Simulation summary

1. MgSnTe2 (P63mc): r²SCAN+rVV10 formation energy -0.60 eV/atom
2. Zn$_2$SiSe$_4$ (I$\bar{4}$, no. 82): r²SCAN+rVV10 formation energy -0.68 eV/atom